First-principles data

Formula; Space group; System; Theory; Specific surface energy [J/m2]
SrZnSb₂; Pnma; (301) surface; r²SCAN; 0.5
PdAl; P2₁3; (110) surface; r²SCAN; 1.8
Rb₂S₂ (dirubidium disulfide); P6̄2m; (101̄2) surface; r2SCAN+rVV10; 0.3
Dy₂Se₂S; Pnma; (101) surface; r2SCAN+rVV10; 0.6
InGaAsP; R3m; (112̄0) surface; r²SCAN; 0.7
Sc₃GaS; Pnma; (110) surface; r²SCAN; 1.2
Cu3Au-type HfRh₃; -; (110) surface; r²SCAN; 2.5
Cd₂ZnTe₃; Imm2; (010) surface; r2SCAN+rVV10; 0.4
MoNi8; I4/mmm; (100) surface; r²SCAN; 2.5
Ba₃SrMg₂Si₄O₁₄; Cm; (001) surface; r²SCAN; 1.0
Cs₂TeO₄ (caesium tellurate); Pnma; (013) surface; r2SCAN+rVV10; 0.3
FeTiSbO₆; P4₂nm; (110) surface; r2SCAN+U+rVV10; 1.2